[GGA-PBE] In2NAs (P3m1), -0.75% biaxial strain in the (0001) plane: cell length a = 3.908 Å, lattice constant c = 19.92 Å, density = 6.024 g/cc, mean nearest-neighbour distance = 2.334 Å, minimum first-shell distance around In = 2.180 Å, longest In–X distance (X = first-shell neighbor) = 2.633 Å